- reaction dmap* → CH3N(CH3)CH2C(CH3)O* + H* on Al-terminated Ni2Al3(10-11), dmap: 1-dimethylamino-2-propoxide: rev-vdW-DF2 (remark: this method missed its lab check; the barrier may be too low, as DFT didn't follow the whole path) activation barrier from the adsorbed reactant 1.57 eV
- α-cristobalite SiO2(101) surface with 4.9 single silanol groups per nm², band of the Si-O stretch of OH bonded to Si (mixed with the bend of OH bonded to Si; motion of the slab's own bonds; the higher in wavenumber of 2 such; one mode per cell) at the reacting site before the step O-MoOCl3* + H2S → O-MoOCl2(SH)* + HCl (earlier: MoOCl4 binds at O-H and loses Cl as HCl), 1.6 nm² surface cell: DFT (PBEsol) (remark: not checked against measurements) infrared intensity (per cell, field normal to the surface) 10 km/mol
- CH3OH* → CH3O* + H* on Ru(0001) with 2.9 trimethylenemethane units per nm² preadsorbed, 1.02 nm² cell, tmm: trimethylenemethane: harmonic transition-state theory on optB88-vdW//rev-vdW-DF2 (remark: the same calculation in rev-vdW-DF2 missed its lab check on clean surfaces' barriers) log10 of the forward rate constant in s⁻¹ (200 °C) 2.3, log10 of the forward rate constant in s⁻¹ (300 °C) 3.7, log10 of the forward rate constant in s⁻¹ (400 °C) 4.7, log10 of the backward rate constant in s⁻¹ (300 °C, per site at unit coverages) 1.6, log10 of the reaction probability per collision from the gas (300 °C, if the layer doesn't block it) -8.5
- HfO2 (space group Pca21), N on O's site next to N on O's site, charge -1, spin 1/2, on the O site with 3 Hf at a mean 2.10 Å and the O site with 4 Hf at a mean 2.18 Å, about C1 symmetry, nucleus: O with 3 Hf at 2.05 to 2.13 Å, 2.81 Å from the atom with the most spin: PBEsol on HSE06 geometries (remark: this charge is never the stable one; the electron may be partly the host's own) isotropic ¹⁷O hyperfine coupling a -8.03 MHz, axial ¹⁷O hyperfine coupling b (A∥ = a + 2b) -4.58 MHz, quadrupole coupling eQVzz/h of ¹⁷O 1.70 MHz, net spin on the atom (in its Voronoi cell) 0.027 electrons
- individual He atom on a defect-free, free-standing trigonal prismatic (1H) MoTe2 monolayer, transition-state structure for through-plane transport: HSE06-D3(BJ) on r2SCAN+rVV10 geometries size of the largest atomic moment that opposes the main one (in its PAW sphere) 0.86 μB, size of the largest atomic moment (in its PAW sphere) 0.86 μB, computed gap between the filled and empty levels at Γ (in a periodic sheet of 63 atoms) 1.22 eV
- β-Si3N4(0001) bearing 6.0 NH2/nm² and 6.0 NH/nm², then modified with 1.3 added HF/nm², recoil ejection of NH3 from the surface, 0 K, 1.50 nm² cell, kick of NH3 as one unit along the outward surface normal, not covalently bound, N 0.64 Å beneath the topmost atom: HSE06 on r2SCAN geometries (remark: not checked against measurements) frozen-atom removal energy (to take neutral NH3 far away with every atom frozen) 0.35 eV
- AlHBr2 on Al-terminated ZrAl3(110) with the ZrAl₃-type (D0₂₃) structure: rev-vdW-DF2 shortest bond from adsorbate Al to surface Al 2.64 Å, shortest bond from adsorbate Al to surface Zr 2.79 Å, shortest bond from adsorbate Br to surface Al 2.70 Å, shortest bond from adsorbate H to surface Al 1.75 Å, longest Al-Br bond length within the adsorbate 2.45 Å, Al-H bond length within the adsorbate 1.80 Å
- gas-phase abstraction Mo((CH3)3CN)2Cl2 + SiCl3 → Mo((CH3)3CN)2Cl + SiCl4: ωB97M-V//ωB97X-D3(BJ) (remark: this method missed its lab check on activation energies) activation enthalpy at 298 K (from separated reactants, doublet path) -0.6 kJ/mol